A Bi atom occupying a Mo lattice site in A15 Mo3Ge (1 in every 24 substituted) was studied in PBEsol, where its N(E) within ~0.4 eV of EF equals 0.541 states/eV per atom.

Within HSE06, a Zr atom occupying a Ta lattice site in TaLaCa2O6 [R-3] (1 in every 7 substituted) is found to have a calculated largest eigenvalue gap in the neighborhood of the Fermi level of 4.902 eV, a calculated E_LUMO − E_HOMO of 0.455 eV, a total spin moment per cell of 1 μ_B and a largest local magnetic moment (spin contribution) of 0.155 μ_B.

Within GFN1-xTB (tight binding), a neutral Si-on-Ge antisite in Si5CGe4 [I-4] (periodic cell with 40 atoms) is found to have a calculated largest eigenvalue gap in the neighborhood of the Fermi level of 0.575 eV and a calculated E_LUMO − E_HOMO of 0.575 eV.

Be substituting for Al in Al [I4/mmm] (1 in 36) was studied in HSE06, where its N(E) within ~0.4 eV of EF equals 0.320 states/eV per atom.

A (11-20)-oriented film of IrLa2Ca (roughly 8 angstroms thick, using the ordered phase's crystallographic axes, outermost calcium atoms replaced by barium) was studied in PBEsol, where its N(E) within ~0.2 eV of EF equals 1.356 states/eV per atom.

Within HSE06, a neutral Te vacancy in Cs2TeCl4I2 [I4/m] (36 atoms per supercell, pure elements as reference) (remark: doubtful: it includes the strain energy of another functional's geometry) is found to have a formation energy E_f of 3.36 eV.

Within HSE06, the RuBa2O2Se2(010) surface [C2/m] (4.0 Å slab) is found to have a net magnetic moment μ of 0.29 μB per atom.

the Ca6SeTe5(010) surface [C2/m] (6.6 Å slab) was studied in r2SCAN, where its E_surf equals 0.71 J m-2.

Within r2SCAN+D3(BJ)-ATM, the (010) facet of K2Ti2O5 (potassium dititanate) [C2/m] (7.5 Å slab) is found to have an E_vac − E_CBM of 1.57 eV.

Sc4AsTe3 [Cmmm] was studied in HSE06, where its N(E) within ~0.4 eV of EF equals 0.438 states/eV per atom.

NiCo2Rb2S4 [Fmmm] was studied in HSE06, where its electron effective mass equals 0.86 m₀.

A Zr atom occupying a Sc lattice site (11-fold site) in RuSc6P2 [P31m] (1 in every 18 substituted) was studied in mBEEF, where its N(E) within ~0.4 eV of EF equals 0.870 states/eV per atom.

Al2AgNi [P4/mmm] was studied in TM, where its N(E) within ~0.2 eV of EF equals 0.249 states/eV per atom and its average band velocity magnitude at EF equals 9.172 10⁵ m/s.

A neutral Sn vacancy in Zn2SnAs3 [Cc] (36-atom cell) was studied in r2SCAN+rVV10, where its N(E) within ~0.4 eV of EF equals 0.326 states/eV per atom.

Within r2SCAN+D3(BJ), a two-dimensional structure of 1T-titanium(IV) telluride [P-3m1] (layer number N = 1) is found to have an energy of cleavage of 0.42 J m-2.

La7In [Fm-3m] was studied in r2SCAN+SOC, where its N(E) within ~0.4 eV of EF equals 1.379 states/eV per atom.